DFT results

r²SCAN+rVV10 gives a gain peak (mostly the antisymmetric C-H stretch of CH3 bonded to C) in the infrared difference spectrum (after less before, reacting groups only, field normal to the surface, 20 cm-1 line width) of the step O-H* + SiMe3(OEt) → O-SiMe2(OEt)* + CH4 on hydroxylated α-cristobalite SiO₂(101) (single silanols, 4.9 OH/nm²) (supercell cross-section 1.6 nm²) (remark: such values missed their lab check in r2SCAN+rVV10; the product may have lower forms) a harmonic normal-mode frequency of 3104 cm-1.